Calculated properties

compound, space group, case, theory, computed largest eigenvalue gap in the neighborhood of the Fermi level [eV], computed energy gap between occupied and unoccupied states [eV]
SnSiS₂Se₂, "Pm, no. 6", "neutral missing S atom (next to 1 Si and 2 Sn), simulation box of 24 atoms", HSE06@PBE, 0.804, 0.804